Calculations on the point defect $\mathrm{V_{P}}^{0}$ (site 1 of 3) in Al$_{2}$PAs (C2) (36-atom cell, from the pure elements) with LDA (remark: doubtful: it includes the strain energy of another functional's geometry) yield a formation energy of 4.2 eV.